First-principles data

CrFeCoRu (Pmm2), 4 + 4 superlattice; PBEsol (remark: doubtful); magnetization M 0.08 Bohr magnetons per atom
Fe6ScAlN (P4mm), 1 + 1 superlattice; HSE06; magnetization M 1.28 Bohr magnetons per atom
Ir2Ni3 (I4/mmm); PBEsol+DMFT; largest screened d-shell local moment in the paramagnetic phase 0.171 μ_B; instantaneous d-shell moment (maximum over sites) 1.066 μ_B; quasiparticle mass enhancement 1.390
U2BiSbTe2 (P-4m2), 1 + 1 superlattice; HSE06; calculated VBM–CBM gap 0.00 eV
CoPd3 (P6_3/mmc); optPBE-vdW; magnetization M 0.77 Bohr magnetons per atom; vs lab value: CoPd3 (phase not stated): saturation moment per atom = 0.85 μB (extrapolated to 0 K and infinite field, magnetic induction)
Na2RhSbSe4 (P2/m), 1 + 1 superlattice; PET-OMat-S (machine-learned potential); E_f -0.59 eV/atom
Co2CuPtNi2Si6 (Pc), 2 + 2 superlattice; BLYP; DOS within ~0.4 eV of EF 0.464 states/eV per atom
CoAlSi (P4/nmm); PET-OMat-S (machine-learned potential); arithmetic mean of the Voigt and Reuss shear moduli 77.20 GPa; VRH Young's modulus 196.5 GPa; elastic constant C11 228.5 GPa; elastic constant C12 69.26 GPa; elastic constant C13 100.3 GPa; elastic constant C33 329.9 GPa